Crystal; Symmetry; Case; Method; Remark; Result; expt.
MgSc4Ag2Zn; R-3m; In substituting for Mg, 1 in 4; r2SCAN; -; near-Fermi-level density of states (DOS, window half-width ≈ 0.4 eV) 0.854 states/eV per atom; -
CaRhZn; C2/m, #12; neutral Rh-on-Zn antisite defect (Rh_Zn), supercell size: 36 atoms; N12; -; near-Fermi-level density of states (DOS, window half-width ≈ 0.4 eV) 0.601 states/eV per atom; -
hexagonal Mn₃Ga; -; Hf incorporated on the Mn sublattice (Hf_Mn), 1 of 18 replaced; r2SCAN; not the ground state; "near-Fermi-level density of states (DOS, window half-width ≈ 0.4 eV) 0.793 states/eV per atom; spin polarization around the Fermi energy -45.48 %; cell spin magnetic moment 55.99 Bohr magnetons; maximum site-projected spin moment 3.613 Bohr magnetons"; -
Hf₂Ru₆C; Fm3̄m, #225; neutral Ru-on-Hf antisite defect (Ru_Hf), supercell size: 36 atoms; TM; -; near-Fermi-level density of states (DOS, window half-width ≈ 0.4 eV) 0.851 states/eV per atom; -
L12 MnNi₃; Pm3̄m, #221; -; r2SCAN; -; "near-Fermi-level density of states (DOS, window half-width ≈ 0.4 eV) 0.633 states/eV per atom; spin polarization around the Fermi energy -27.89 %; maximum site-projected spin moment 3.615 Bohr magnetons"; ordered moment = 3.18 μB (powder, for Mn, ordered, W = 0.905, neutron diffraction)
Rh₃BSn; I4/mcm, #140; Sb incorporated on the Sn sublattice (Sb_Sn), 1 of 6 replaced; rMS-RPBEl; -; near-Fermi-level density of states (DOS, window half-width ≈ 0.4 eV) 0.474 states/eV per atom; -
ScAuGa; P6̄m2, #187; Si incorporated on the Ga sublattice (Si_Ga), 1 of 12 replaced; GAM; doubtful; near-Fermi-level density of states (DOS, window half-width ≈ 0.4 eV) 0.585 states/eV per atom; -
La₂MnRh₄Ge₃; P4̄m2, #115; neutral Rh vacancy (V_Rh) (site 2 of 3), supercell size: 30 atoms; PBEsol; not the ground state; "near-Fermi-level density of states (DOS, window half-width ≈ 0.4 eV) 0.667 states/eV per atom; spin polarization around the Fermi energy -6.86 %; cell spin magnetic moment 11.05 Bohr magnetons; maximum site-projected spin moment 3.528 Bohr magnetons"; -
Ta₂NbB₆; P3̄1m, #162; -; HSE06; -; near-Fermi-level density of states (DOS, window half-width ≈ 0.4 eV) 0.273 states/eV per atom; -
YPtAuIn; F4̄3m, #216; neutral Y-on-Pt antisite defect (Y_Pt), supercell size: 32 atoms; PBEsol; -; near-Fermi-level density of states (DOS, window half-width ≈ 0.4 eV) 0.490 states/eV per atom; -
Zr₄Co₇Ge₆; Im3̄m, #229; Mn incorporated on the Zr sublattice (Mn_Zr), 25% Mn-doped; EV93; doubtful; "near-Fermi-level density of states (DOS, window half-width ≈ 0.4 eV) 0.490 states/eV per atom; cell spin magnetic moment 4.045 Bohr magnetons"; -
LiMgRh₂Zn₂; P1, #1; -; HSE12+SOC; -; near-Fermi-level density of states (DOS, window half-width ≈ 0.4 eV) 0.259 states/eV per atom; -
SrAgCu; I4̄m2, #119; Pt incorporated on the Cu sublattice (Pt_Cu), 1 of 10 replaced; r2SCAN; -; near-Fermi-level density of states (DOS, window half-width ≈ 0.4 eV) 0.376 states/eV per atom; -
VCoNi₃Si₇; Amm2, #38; Ga incorporated on the Si sublattice (Ga_Si) (site 3 of 5), 1 of 14 replaced; r2SCAN; -; near-Fermi-level density of states (DOS, window half-width ≈ 0.4 eV) 0.260 states/eV per atom; -
Sc₄P₃Te; P6₃/mmc, #194; Ta incorporated on the Sc sublattice (Ta_Sc) (3-fold site), 12.5% Ta-doped; r2SCAN; -; near-Fermi-level density of states (DOS, window half-width ≈ 0.4 eV) 0.327 states/eV per atom; -
La-438; Fmmm, #69; Al incorporated on the Ni sublattice (Al_Ni) (site 1 of 2), 1 of 6 replaced; HSE06; -; "near-Fermi-level density of states (DOS, window half-width ≈ 0.4 eV) 0.026 states/eV per atom; spin polarization around the Fermi energy 62.34 %; cell spin magnetic moment 4.996 Bohr magnetons; maximum site-projected spin moment 1.168 Bohr magnetons"; -
Y₂CuO₄; Cmce, #64; -; vdW-DF3-opt1; -; near-Fermi-level density of states (DOS, window half-width ≈ 0.4 eV) 0.144 states/eV per atom; -
HgCu₂SbS₄; Fmm2, #42; -; r2SCAN; -; near-Fermi-level density of states (DOS, window half-width ≈ 0.4 eV) 0.309 states/eV per atom; -
Fe₂CoAl₄; I4/mmm, #139; neutral Fe vacancy (V_Fe), supercell size: 28 atoms; HSE06; doubtful: the average over energy may be far from the value at the Fermi level itself, and can even change the other way; near-Fermi-level density of states (DOS, window half-width ≈ 0.4 eV) 0.296 states/eV per atom; -
full-Heusler MnFe₂Si; -; -; mBEEF; -; "near-Fermi-level density of states (DOS, window half-width ≈ 0.4 eV) 0.712 states/eV per atom; spin polarization around the Fermi energy 98.79 %; maximum site-projected spin moment 2.882 Bohr magnetons"; -
CaAu₄Cd₂; I4/mmm, #139; Ni incorporated on the Au sublattice (Ni_Au), 1 of 16 replaced; HSE06; -; near-Fermi-level density of states (DOS, window half-width ≈ 0.4 eV) 0.272 states/eV per atom; -
PtAu₅Cu₆; Immm, #71; -; HSE03; -; near-Fermi-level density of states (DOS, window half-width ≈ 0.4 eV) 0.204 states/eV per atom; -
La₄PSe₃; I4/mmm, #139; -; r2SCAN+D3(BJ)-ATM; -; near-Fermi-level density of states (DOS, window half-width ≈ 0.4 eV) 0.493 states/eV per atom; -
CrRh₂Sn; I4/mmm, #139; -; r2SCAN+rVV10; -; "near-Fermi-level density of states (DOS, window half-width ≈ 0.4 eV) 0.517 states/eV per atom; maximum site-projected spin moment 3.242 Bohr magnetons"; -
Mo2Rh3Co3; P-6m2; neutral Mo vacancy (site 2 of 2), 24-atom cell; r2SCAN+rVV10; -; "near-Fermi-level density of states (DOS, window half-width ≈ 0.4 eV) 0.747 states/eV per atom; spin polarization around the Fermi energy -23.73 %; cell spin magnetic moment 12.53 Bohr magnetons; maximum site-projected spin moment 1.735 Bohr magnetons"; -
SnGe11; P1; Al substituting for Ge (site 9 of 11), 1 in 33; optPBE-vdW; -; near-Fermi-level density of states (DOS, window half-width ≈ 0.4 eV) 0.129 states/eV per atom; -
YRhPtSi2; I-4m2; neutral Si vacancy, 25-atom cell; PBEsol; -; near-Fermi-level density of states (DOS, window half-width ≈ 0.4 eV) 0.483 states/eV per atom; -
IrSn₂; Fm3̄m, #225; Co incorporated on the Ir sublattice (Co_Ir), 1 of 8 replaced; r2SCAN; -; near-Fermi-level density of states (DOS, window half-width ≈ 0.4 eV) 0.430 states/eV per atom; -
Pd₅AuIn₂; I4/mmm, #139; neutral Au vacancy (V_Au), supercell size: 32 atoms; r2SCAN; -; near-Fermi-level density of states (DOS, window half-width ≈ 0.4 eV) 0.500 states/eV per atom; -
ZrNbSn2Te4Se4; Pm; -; BEEF-vdW; -; near-Fermi-level density of states (DOS, window half-width ≈ 0.4 eV) 0.397 states/eV per atom; -
W₅Mo₇; P2/m, #10; neutral W-on-Mo antisite defect (W_Mo) (site 4 of 4), supercell size: 24 atoms; r2SCAN+SOC; -; near-Fermi-level density of states (DOS, window half-width ≈ 0.4 eV) 0.512 states/eV per atom; -
WMo8Pt3; P2/m; neutral Pt vacancy (next to 10 Mo and 2 W), 24-atom cell; SG4; -; near-Fermi-level density of states (DOS, window half-width ≈ 0.4 eV) 0.918 states/eV per atom; -